With M11-L, we obtain for SrAlSi2 (P-3m1) an average DOS within approximately ±0.4 eV of the Fermi level of 0.156 states/eV per atom.